- TiMoS4 (space group P-6m2), neutral Mo-on-Ti antisite, 24-atom cell, from the pure elements: r²SCAN+rVV10 (remark: doubtful: it includes the strain energy of another functional's geometry) E_form 1.7 eV
- Ga3Al2N5 (space group Cm), neutral Al-on-Ga antisite (site 3 of 3), 30-atom cell, from the pure elements: DFT-r2SCAN (remark: doubtful: it includes the strain energy of another functional's geometry) E_form -2.0 eV
- AlGaAs2 (space group #8), neutral As-on-Al antisite (site 1 of 2), under -0.8% of biaxial strain in the (100) plane ({0001} on the underlying hexagonal axes), 32-atom cell, from the pure elements: DFT-PBEsol E_form 2.1 eV
- manganese phosphide (MnP) (space group #62), neutral Mn-site vacancy, 32-atom cell, P-rich: DFT-r2SCAN (remark: doubtful: it includes the strain energy of another functional's geometry) E_form 0.7 eV
- LuCu5 (space group F-43m), neutral Lu vacancy, 24-atom cell, Cu-rich: DFT-PBE E_form 2.1 eV
- mercurous sulfate (Hg2SO4) (space group #13), neutral O-site vacancy (site 1 of 2), 28-atom cell, from the pure elements: rev-vdW-DF2 E_form 2.4 eV
- Ti2ZrHfO8 (space group #6), neutral O-site vacancy (site 3 of 8), 24-atom cell, from the pure elements: DFT-PBE (remark: doubtful: it includes the strain energy of another functional's geometry) E_form 5.7 eV
- Nb2Li16N8O (space group #148), neutral native O interstitial, 27-atom cell, from the pure elements: MACE-MPA-0 (machine-learned potential) E_form -0.4 eV
- Sn3Si5 (space group #38), neutral Sn-site vacancy (next to 3 Si and 1 Sn), 32-atom cell, Si-rich: DFT (LDA) (remark: doubtful: it includes the strain energy of another functional's geometry) E_form 2.3 eV
- titanium nitride (TiN) (space group #194), neutral N-site vacancy, 48-atom cell, N-rich: DFT-r2SCAN (remark: doubtful: it includes the strain energy of another functional's geometry) E_form 2.8 eV
- Al3ScN4 (space group #221), neutral N-site vacancy (next to 4 Al and 2 Sc), 32-atom cell, from the pure elements: r²SCAN+D3(BJ)-ATM E_form 4.9 eV
- AgNaTe (space group #129), neutral Na-site vacancy, 24-atom cell, from the pure elements: PBE+D3(BJ) (remark: doubtful: it includes the strain energy of another functional's geometry) E_form 2.1 eV
- 211 MAX phase vanadium aluminum carbide, neutral C-on-Al antisite, 32-atom cell, from the pure elements: TPSS (remark: doubtful: it includes the strain energy of another functional's geometry) E_form 4.0 eV
- Sn2Ge3Se3Te2 (space group Cm), neutral Sn-on-Ge antisite (site 1 of 3), 30-atom cell, from the pure elements: vdW-DF-cx (remark: doubtful: it includes the strain energy of another functional's geometry) E_form -0.2 eV
- AlGaP2 (space group #156), neutral Ga-site vacancy (site 1 of 3), 36-atom cell, from the pure elements: PET-OMAD-S (machine-learned potential) E_form 4.4 eV
- InAlGa2Y2N6 (space group #1), neutral N-site vacancy (site 4 of 6), 36-atom cell, from the pure elements: DFT-r2SCAN (remark: doubtful: it includes the strain energy of another functional's geometry) E_form 3.3 eV
- AlGaO3 (space group #146), neutral Ga-site vacancy (6-fold site), 40-atom cell, from the pure elements: SevenNet-l3i5+D3(BJ) (machine-learned potential) E_form 9.1 eV
- AlIn5P4As2 (space group #156), neutral P-on-As antisite (next to 4 In), 36-atom cell, from the pure elements: DFT (LDA) (remark: doubtful: it includes the strain energy of another functional's geometry) E_form 0.0 eV
- Ti2Y2GeSi (space group #99), neutral Ti-site vacancy, 24-atom cell, from the pure elements: SevenNet-l3i5 (machine-learned potential) E_form 1.9 eV
- 2H-tungsten diselenide (space group #194), neutral O at an interstitial site, 24-atom cell, W-rich: DFT (LDA) (remark: doubtful: it includes the strain energy of another functional's geometry) E_form -0.9 eV
- seifertite (SiO2) (space group Pbcn), neutral O vacancy, 24-atom cell, Si-rich: DFT-PBE E_form 2.4 eV
- Pt2Al3 (space group P-3m1), neutral O interstitial, 30-atom cell, Pt-rich: DFT-PBEsol E_form -1.2 eV
- AlIn3N4 (space group #156), neutral native N interstitial, 32-atom cell, from the pure elements: DFT-PBE E_form 2.6 eV
- MgZnO2 (space group P3m1), neutral Mg-on-Zn antisite (site 1 of 2), 32-atom cell, from the pure elements: PET-MAD-S 1.6 (machine-learned potential) E_form -2.4 eV